Calculated properties

Task: estimate the r²SCAN+rVV10 result for KZnSnTe3 (potassium zinc tin telluride) (#11).
Answer: Zn–Te nearest-neighbor distance 2.65 Å, Sn–Te nearest-neighbor distance 2.93 Å and K–Te nearest-neighbor distance 3.56 Å

Task: estimate the DFT (r2SCAN) result for NdMg2Ni9 intermetallic (#166).
Answer: Ni–Ni nearest-neighbor distance 2.38 Å, Mg–Ni nearest-neighbor distance 2.80 Å and Nd–Ni nearest-neighbor distance 2.80 Å

Q: What does DFT (r2SCAN) give for Rh2SiAs (#31)?
A: The Rh–Si nearest-neighbor distance is 2.39 Å and the Rh–As nearest-neighbor distance is 2.44 Å.

Q: What does DFT (r2SCAN) give for La6Co3Ge (lanthanum cobalt germanide) (#11)?
A: The La–Co nearest-neighbor distance is 2.57 Å and the La–Ge nearest-neighbor distance is 3.08 Å.

Q: What does DFT (r2SCAN) give for ordered YIn2.5Ga0.5 (#55)?
A: The Y–Ga nearest-neighbor distance is 3.14 Å and the In–In nearest-neighbor distance is 3.19 Å.

Q: What does DFT (r2SCAN) give for Y3Ga3Al2 intermetallic (#63)?
A: The Ga–Al nearest-neighbor distance is 2.58 Å and the Y–Ga nearest-neighbor distance is 3.03 Å.

Task: estimate the DFT (r2SCAN) result for Y6Pd5Au intermetallic (#71).
Answer: Y–Pd nearest-neighbor distance 3.02 Å and Y–Au nearest-neighbor distance 3.06 Å

Q: What does DFT (r2SCAN) give for SrMgInAl2 intermetallic (#44)?
A: The In–Al nearest-neighbor distance is 2.72 Å, the Al–Al nearest-neighbor distance is 2.74 Å, the Mg–Al nearest-neighbor distance is 2.78 Å and the Sr–Al nearest-neighbor distance is 3.48 Å.

Q: What does DFT (r2SCAN) give for Hf2PdPt9 (P4/mmm)?
A: The Hf–Pt nearest-neighbor distance is 2.76 Å, the Pt–Pt nearest-neighbor distance is 2.81 Å and the Pd–Pt nearest-neighbor distance is 2.82 Å.

Q: What does DFT (r2SCAN) give for Gd2Rh2Cd intermetallic (#71)?
A: The Rh–Rh nearest-neighbor distance is 2.64 Å, the Rh–Cd nearest-neighbor distance is 2.76 Å and the Gd–Rh nearest-neighbor distance is 2.91 Å.

Task: estimate the DFT (r2SCAN) result for La2Zn4GaAl3 intermetallic (#115).
Answer: Zn–Al nearest-neighbor distance 2.51 Å, Zn–Ga nearest-neighbor distance 2.59 Å and La–Zn nearest-neighbor distance 3.29 Å

Task: estimate the DFT (r2SCAN) result for SrFe4As12 skutterudite.
Answer: Fe–As nearest-neighbor distance 2.38 Å and Sr–As nearest-neighbor distance 3.16 Å

Task: estimate the r²SCAN+U result for FeMoO4 (iron molybdenum oxide) (#14).
Answer: Mo–O nearest-neighbor distance 1.75 Å and Fe–O nearest-neighbor distance 2.02 Å

Task: estimate the DFT (r2SCAN) result for BaPdSn2Ge (barium palladium tin germanide) (#107).
Answer: Pd–Ge nearest-neighbor distance 2.51 Å, Pd–Sn nearest-neighbor distance 2.71 Å and Ba–Ge nearest-neighbor distance 3.52 Å

Task: estimate the r²SCAN+U+rVV10 result for Ag2HgMnCl6 (silver mercury manganese chloride) (#146).
Answer: Hg–Cl nearest-neighbor distance 2.46 Å, Mn–Cl nearest-neighbor distance 2.46 Å and Ag–Cl nearest-neighbor distance 2.52 Å

Task: estimate the DFT (r2SCAN) result for Rb2Na2SiO4 (#61).
Answer: Si–O nearest-neighbor distance 1.65 Å, Na–O nearest-neighbor distance 2.30 Å and Rb–O nearest-neighbor distance 2.76 Å

Task: estimate the DFT (r2SCAN) result for SrZr2F11 (Ibam).
Answer: Zr–F nearest-neighbor distance 2.00 Å and Sr–F nearest-neighbor distance 2.49 Å

Task: estimate the DFT (r2SCAN) result for Zr(C2O4)(OH)2 (#15).
Answer: H–O nearest-neighbor distance 0.97 Å, C–O nearest-neighbor distance 1.25 Å and Zr–O nearest-neighbor distance 2.13 Å

Q: What does DFT (r2SCAN) give for Ta3PtN (tantalum platinum nitride) (#63)?
A: The Ta–N nearest-neighbor distance is 2.15 Å and the Ta–Pt nearest-neighbor distance is 2.73 Å.

Task: estimate the r²SCAN+rVV10 result for C8H11Br3Ti (#2).
Answer: C–H nearest-neighbor distance 1.08 Å, C–C nearest-neighbor distance 1.41 Å, Ti–C nearest-neighbor distance 2.31 Å and Ti–Br nearest-neighbor distance 2.39 Å

Task: estimate the DFT (r2SCAN) result for KCuP2O6 (C2/c).
Answer: P–O nearest-neighbor distance 1.48 Å, Cu–O nearest-neighbor distance 1.85 Å and K–O nearest-neighbor distance 2.76 Å

Task: estimate the DFT (r2SCAN) result for HfIr6Ga5 intermetallic (#71).
Answer: Ir–Ga nearest-neighbor distance 2.60 Å and Hf–Ir nearest-neighbor distance 2.73 Å

Task: estimate the DFT (r2SCAN) result for ThCu3Al2 intermetallic (#65).
Answer: Cu–Cu nearest-neighbor distance 2.53 Å, Cu–Al nearest-neighbor distance 2.59 Å and Th–Cu nearest-neighbor distance 3.02 Å

Task: estimate the DFT (r2SCAN) result for AgPd2F5 (silver palladium fluoride) (#12).
Answer: Pd–F nearest-neighbor distance 1.97 Å and Ag–F nearest-neighbor distance 2.43 Å

Task: estimate the DFT (r2SCAN) result for CaMnNiAs2 (I-4m2).
Answer: Mn–As nearest-neighbor distance 2.42 Å, Ni–As nearest-neighbor distance 2.42 Å and Ca–As nearest-neighbor distance 3.18 Å

Task: estimate the DFT (r2SCAN) result for Ca2RhPt4Ge3 (calcium rhodium platinum germanide) (#115).
Answer: Pt–Ge nearest-neighbor distance 2.38 Å, Rh–Pt nearest-neighbor distance 2.62 Å and Ca–Pt nearest-neighbor distance 3.06 Å

Q: What does DFT (r2SCAN) give for Ti2VB2 (titanium vanadium boride) (#127)?
A: The B–B nearest-neighbor distance is 1.79 Å, the Ti–B nearest-neighbor distance is 2.37 Å and the V–B nearest-neighbor distance is 2.42 Å.

Q: What does DFT (r2SCAN) give for CaNi2Sn3 intermetallic (#12)?
A: The Ni–Sn nearest-neighbor distance is 2.49 Å, the Ca–Ni nearest-neighbor distance is 3.16 Å and the Ca–Sn nearest-neighbor distance is 3.20 Å.

Q: What does r²SCAN+rVV10 give for AcH2I (P-3m1)?
A: The Ac–H nearest-neighbor distance is 2.48 Å and the H–I nearest-neighbor distance is 3.35 Å.

Q: What does DFT (r2SCAN) give for La2ScGa (P21/m)?
A: The Sc–Ga nearest-neighbor distance is 2.91 Å and the La–Ga nearest-neighbor distance is 3.13 Å.

Task: estimate the r²SCAN+rVV10 result for TlSnCl3 (thallium tin chloride) (#63).
Answer: Sn–Cl nearest-neighbor distance 2.80 Å and Tl–Cl nearest-neighbor distance 3.17 Å

Task: estimate the r²SCAN+U result for Li2Pb2CuB4O10 (#15).
Answer: B–O nearest-neighbor distance 1.34 Å, Li–O nearest-neighbor distance 1.87 Å, Cu–O nearest-neighbor distance 1.93 Å and Pb–O nearest-neighbor distance 2.23 Å